Calculated properties

r2SCAN run on SrGe2Si2O7 (#148) finished: volume = 14.2 Å^3/atom
r2SCAN run on Sc5C3As (Pnnm), no spin finished: volume = 15.4 Å^3/atom